DFT results

We ran SCAN on Mn2C (space group Pnnm) (+0.8% uniaxial strain along [010]) (remark: doubtful) and found that its uniaxial normal stress (compression negative) is 1.637 GPa.
We ran WC on FeCo3Al2 (space group P4/mmm) (-0.5% [001] uniaxial strain) and found that its uniaxial normal stress (compression negative) is -0.915 GPa.
We ran DFT-r2SCAN on Co6SiGe3 (space group Cm) (-3.6% uniaxial strain along [001], other dimensions held) and found that its uniaxial normal stress (compression negative) is -13.66 GPa.
We ran AM05 on Zr3InN (space group Pm-3m) (-2% [001] uniaxial strain) and found that its uniaxial normal stress (compression negative) is -1.234 GPa.